crystal & space group & method & remark & formation enthalpy [eV per atom] \\
\hline
In$_6$AlGaAs$_8$ & Amm2, orthorhombic & DFT (r2SCAN) & - & -0.42 \\
orthorhombic ZnNi$_2$Y & Pmma & hybrid DFT (HSE06) & doubtful: it includes the strain energy of another functional's geometry & -0.40 \\